Calculated properties

vdW-DF2 predicts that cubic BaSnO3 (Pm-3m) (+1% uniaxial strain along [111]) (remark: without LO-TO splitting) has a maximum zone-center phonon frequency (no LO-TO splitting) of 522 cm^-1. As measured, BaSnO3 (cubic perovskite, Pm-3m) has a highest zone-centre phonon of 723 cm⁻¹ (single crystal, LO3 mode, flux-grown, far-IR spectroscopy).

r2SCAN gives In4 N1 Sb3 (P-43m, No. 215) a density of 5.954 g cm⁻³, a mean nearest-neighbour (NN) spacing of 2.477 angstrom, an a-axis lattice constant of 6.161 angstrom and an In-site bond distance averaged over the first neighbor shell of 2.267 angstrom.